| crystal | case | method | remark | result |
|---|---|---|---|---|
| gallium(III) antimonide | Wᵢ | r²SCAN+rVV10 | this charge state isn't settled | shortest W–Ga separation, defect charge +2 2.62 Å |
| gallium monoarsenide | Wᵢ | DFT (r2SCAN) | - | shortest W–Ga separation, defect charge +2 2.55 Å; shortest W–Ga separation, defect charge +1 2.51 Å; shortest W–Ga separation, defect charge 0 2.52 Å |